## gaseous SnF4(thf), name: tetrafluoro(tetrahydrofuran)tin
binary-encounter-Bethe (BEB) theory on G0W0 levels//ωB97X-D3(BJ) results
remark: this method missed its lab check
total electron ionization (EI) cross-section maximum: 19.0 Å²

## H-covered 4H-SiC(0001̄) with one adatom bound to each topmost C, etch step H(g) → H (on the site's own C), with the surface's Si-C (the named bond) parted, which frees CH4 (the first reaction of H• near the C-Si back bond of (*Si)CH3; once the site has reacted with 2 H2), periodic slab with a lateral area of 0.98 nm²
RPBE//r²SCAN+rVV10 results
remark: r2SCAN+rVV10 missed its lab check on barriers; another bond may react more easily; on the hexagonally stacked one of this polytype's two terraces; semilocal DFT tends to lower or remove radicals' barriers
ΔE‡ relative to the adsorbed reactants: 0.16 eV
ΔE‡ measured from the separated reactants: 0.22 eV
reverse activation barrier: 3.23 eV
Ea,overall (largest value of later-state energy minus earlier-state energy): 0.22 eV